ωB97M-V//ωB97X-D3(BJ) predicts that gaseous LaH(OEt)2 (name: diethoxohydridolanthanum) (remark: not checked against measurements) has a vertical IP of 8.29 eV, an adiabatic ionization energy (rearranged cation) of 6.85 eV, a vertical electron affinity EA_v of 0.36 eV, an adiabatic electron affinity EA_ad of 0.43 eV and a vertical detachment energy of the anion of 0.54 eV.
B2GP-PLYP-D3(BJ)//ωB97X-D3(BJ) gives gaseous YH(NMe2)2 (name: bis(dimethylamido)hydridoyttrium) (remark: not checked against measurements) a vertical IP of 7.80 eV, an adiabatic IP of 7.23 eV, a vertical electron affinity EA_v of 0.17 eV, an adiabatic electron affinity EA_ad of 0.44 eV and a vertical detachment energy of the anion of 0.66 eV.
PBE0-D3(BJ)//ωB97X-D3(BJ) gives gaseous Hf(SiCl3)(NMe2)3 (name: tris(dimethylamido)(trichlorosilyl)hafnium) (remark: not checked against measurements) a vertical IP of 7.97 eV, an adiabatic ionization energy (rearranged cation) of 7.27 eV, an adiabatic electron affinity EA_ad of 0.51 eV and a vertical detachment energy of the anion of 1.26 eV.
PBE0-D3(BJ)//ωB97X-D3(BJ) gives gaseous Cr(C2Me2)(CO)4 (name: (2-butyne)tetracarbonylchromium) (remark: not checked against measurements) a vertical IP of 7.62 eV, an adiabatic IP of 7.38 eV, a vertical electron affinity EA_v of 0.69 eV, an adiabatic electron affinity EA_ad of 1.13 eV and a vertical detachment energy of the anion of 1.64 eV.
r2SCAN-D4//ωB97X-D3(BJ) predicts that gaseous TaCl4(NiPr2) (name: tetrachloro(diisopropylamido)tantalum) (remark: not checked against measurements) has a vertical IP of 8.73 eV, a vertical electron affinity EA_v of 1.45 eV, an adiabatic electron affinity EA_ad of 1.71 eV and a vertical detachment energy of the anion of 1.91 eV.
B2GP-PLYP-D3(BJ)//ωB97X-D3(BJ) gives gaseous Pt(CO)3(py) (name: tricarbonyl(pyridine)platinum) (remark: not checked against measurements) a vertical IP of 8.35 eV, an adiabatic IP of 7.21 eV, an EA_ad (anion is a loosely bound fragment complex) of 1.23 eV and a vertical detachment energy (VDE) of the anion as a loosely bound fragment complex of 1.71 eV.
r2SCAN-D4//ωB97X-D3(BJ) gives gaseous TeMe(NiPr2) (name: (diisopropylamido)(methyl)tellurium) (remark: not checked against measurements) a vertical IP of 7.33 eV, an EA_ad (anion is a loosely bound fragment complex) of 0.59 eV and a vertical detachment energy (VDE) of the anion as a loosely bound fragment complex of 1.94 eV.
r2SCAN-D4//ωB97X-D3(BJ) predicts that gaseous Mo(C2Me2)(CO)5 (name: (2-butyne)pentacarbonylmolybdenum) (remark: not checked against measurements) has a vertical IP of 7.62 eV, an adiabatic IP of 7.35 eV, an EA_ad (anion is a loosely bound fragment complex) of 1.12 eV and a vertical detachment energy (VDE) of the anion as a loosely bound fragment complex of 1.92 eV.
CCSD(T)//ωB97X-D3(BJ) gives gaseous FeI2(CO)2 (name: dicarbonyldiiodoiron) (remark: not checked against measurements; a ground state's spin is unsure; this method's vertical and adiabatic electronic energies are in an impossible order, so at least one is poor) a vertical IP of 8.45 eV and an adiabatic ionization energy (rearranged cation) of 8.64 eV.
ωB97M-V//ωB97X-D3(BJ) predicts that gaseous Mg(OH)(hfac) (name: (hexafluoroacetylacetonato)(hydroxo)magnesium) (remark: not checked against measurements) has a vertical IP of 10.28 eV, an adiabatic IP of 9.82 eV, a vertical electron affinity EA_v of 1.39 eV, an adiabatic electron affinity EA_ad of 1.96 eV and a vertical detachment energy of the anion of 2.42 eV.
CCSD(T)//ωB97X-D3(BJ) predicts that gaseous TeMe(NEt2) (name: (diethylamido)(methyl)tellurium) (remark: not checked against measurements) has a vertical IP of 7.73 eV, an EA_ad (anion is a loosely bound fragment complex) of 0.35 eV and a vertical detachment energy (VDE) of the anion as a loosely bound fragment complex of 2.08 eV.
ωB97M-V//ωB97X-D3(BJ) gives gaseous LaCp2H (name: bis(cyclopentadienyl)hydridolanthanum) (remark: not checked against measurements) a vertical IP of 8.02 eV, an adiabatic ionization energy (rearranged cation) of 6.58 eV, a vertical electron affinity EA_v of 0.27 eV, an adiabatic electron affinity EA_ad of 0.39 eV and a vertical detachment energy of the anion of 0.39 eV.
CCSD(T)//ωB97X-D3(BJ) gives gaseous WCp(CO) (name: carbonyl(cyclopentadienyl)tungsten) (remark: not checked against measurements; a ground state's spin is unsure) a vertical IP of 7.05 eV, an adiabatic IP of 6.48 eV and a vertical electron affinity EA_v of 0.84 eV.
B2GP-PLYP-D3(BJ)//ωB97X-D3(BJ) gives gaseous Hf(NMe2)3(OAc) (name: (acetato)tris(dimethylamido)hafnium) (remark: not checked against measurements) a vertical IP of 7.60 eV and an adiabatic IP of 6.78 eV.
PBE0-D3(BJ)//ωB97X-D3(BJ) predicts that gaseous SiCl3(hmds) (name: (bis(trimethylsilyl)amino)trichlorosilane) (remark: not checked against measurements) has a vertical IP of 8.99 eV, an adiabatic IP of 8.54 eV, an adiabatic electron affinity EA_ad of 0.49 eV and a vertical detachment energy of the anion of 2.69 eV.
CCSD(T)//ωB97X-D3(BJ) gives gaseous ZrCl3(OEt) (name: trichloro(ethoxo)zirconium) (remark: not checked against measurements) a vertical IP of 11.32 eV, an adiabatic IP of 10.53 eV, a vertical electron affinity EA_v of 0.12 eV, an adiabatic electron affinity EA_ad of 0.93 eV and a vertical detachment energy of the anion of 1.83 eV.
r2SCAN-D4//ωB97X-D3(BJ) predicts that gaseous PtCl2(cod) (name: dichloro(1,5-cyclooctadiene)platinum) (remark: not checked against measurements) has a vertical IP of 8.53 eV, an adiabatic IP of 8.62 eV, a vertical electron affinity EA_v of 0.43 eV, an adiabatic electron affinity EA_ad of 1.18 eV and a vertical detachment energy of the anion of 1.85 eV.
B2GP-PLYP-D3(BJ)//ωB97X-D3(BJ) gives gaseous Ti(OMe)4(SMe2) (name: (dimethyl sulfide)tetramethoxotitanium) (remark: not checked against measurements) a vertical IP of 8.60 eV, an adiabatic IP of 7.58 eV, an adiabatic electron affinity EA_ad of 0.25 eV and a vertical detachment energy of the anion of 0.93 eV.
CCSD(T)//ωB97X-D3(BJ) gives gaseous AlMe2(NC4H8) (name: dimethyl(pyrrolidino)aluminium) a vertical IP of 8.18 eV.
CCSD(T)//ωB97X-D3(BJ) gives gaseous SeCl(OSiMe3) (name: chloro(trimethylsiloxo)selenium) (remark: not checked against measurements) a vertical IP of 8.67 eV, an adiabatic IP of 8.25 eV, a vertical electron affinity EA_v of 0.08 eV, an adiabatic electron affinity EA_ad of 1.81 eV and a vertical detachment energy of the anion of 3.55 eV.
r2SCAN-D4//ωB97X-D3(BJ) predicts that gaseous SeH(NiPr2) (name: (diisopropylamido)hydridoselenium) (remark: not checked against measurements) has a vertical IP of 7.91 eV, an EA_ad (anion is a loosely bound fragment complex) of 0.87 eV and a vertical detachment energy (VDE) of the anion as a loosely bound fragment complex of 2.45 eV.
ωB97M-V//ωB97X-D3(BJ) gives gaseous Fe(CO)4(NMe3) (name: tetracarbonyl(trimethylamine)iron) (remark: not checked against measurements; the double hybrid and the other functionals disagree) a vertical IP of 7.17 eV, an adiabatic IP of 6.31 eV and an EA_ad (anion is a loosely bound fragment complex) of 1.07 eV.
PBE0-D3(BJ)//ωB97X-D3(BJ) predicts that gaseous MgH(NiPr2) (name: (diisopropylamido)hydridomagnesium) (remark: not checked against measurements) has a vertical IP of 7.12 eV and an adiabatic IP of 6.86 eV.
r2SCAN-D4//ωB97X-D3(BJ) predicts that gaseous As(NH2)(NHtBu)2 (name: aminobis(tert-butylamino)arsine) (remark: not checked against measurements) has a vertical IP of 7.11 eV and an adiabatic IP of 6.98 eV.
B2GP-PLYP-D3(BJ)//ωB97X-D3(BJ) gives gaseous Cr(CO)4(NCMe) (name: (acetonitrile)tetracarbonylchromium) (remark: not checked against measurements; the double hybrid and the other functionals disagree; this method's vertical and adiabatic electronic energies are in an impossible order, so at least one is poor) a vertical IP of 8.06 eV.
B2GP-PLYP-D3(BJ)//ωB97X-D3(BJ) gives gaseous AsH(OiPr)2 (name: diisopropoxyarsine) (remark: not checked against measurements) a vertical IP of 9.50 eV, an adiabatic IP of 8.49 eV, an adiabatic electron affinity EA_ad of 0.05 eV and a vertical detachment energy of the anion of 2.01 eV.
PBE0-D3(BJ)//ωB97X-D3(BJ) gives gaseous CoCp(CO)(NCMe) (name: (acetonitrile)(carbonyl)(cyclopentadienyl)cobalt) (remark: not checked against measurements; the double hybrid and the other functionals disagree; a ground state's spin is unsure) a vertical IP of 5.78 eV and an adiabatic IP of 5.63 eV.
B2GP-PLYP-D3(BJ)//ωB97X-D3(BJ) predicts that gaseous Cu(nacnac)(CNMe) (name: (N,N'-dimethyl-2,4-pentanediiminato)(methyl isocyanide)copper) (remark: not checked against measurements; spin-contaminated) has a vertical IP of 6.37 eV and an adiabatic IP of 6.29 eV.
B2GP-PLYP-D3(BJ)//ωB97X-D3(BJ) predicts that gaseous Y(NH2)(OEt)2 (name: amidodiethoxoyttrium) (remark: not checked against measurements) has a vertical IP of 8.65 eV, an adiabatic IP of 7.90 eV, a vertical electron affinity EA_v of 0.15 eV, an adiabatic electron affinity EA_ad of 0.38 eV and a vertical detachment energy of the anion of 0.57 eV.
B2GP-PLYP-D3(BJ)//ωB97X-D3(BJ) predicts that gaseous Ni(OH)(hfac) (name: (hexafluoroacetylacetonato)(hydroxo)nickel) (remark: not checked against measurements) has a vertical IP of 10.36 eV, a vertical electron affinity EA_v of 2.41 eV, an adiabatic electron affinity EA_ad of 2.60 eV and a vertical detachment energy of the anion of 2.88 eV.
CCSD(T)//ωB97X-D3(BJ) predicts that gaseous HNsBu2 (name: di-sec-butylamine) has a vertical IP of 8.36 eV and an adiabatic IP of 7.69 eV.
PBE0-D3(BJ)//ωB97X-D3(BJ) predicts that gaseous BMe2(dmp) (name: (3-dimethylaminopropyl)dimethylborane) (remark: not checked against measurements) has a vertical IP of 8.83 eV and an adiabatic IP of 7.66 eV.